Calculated properties

| compound | system | theory | remark | energy change of the surface reaction, each species adsorbed on its own [eV] |
|---|---|---|---|---|
| reaction Co(tmeda)Cl2* + O* → Co(CH3N(CH3)CH2CHN(CH3)CH3)Cl2* + OH* on Co(0001) | tmeda: tetramethylethylenediamine | optB88-vdW//rev-vdW-DF2 | this method puts whole depositions too far uphill; a bond is so stretched that an adsorbate may be little more than its pieces | 1.21 |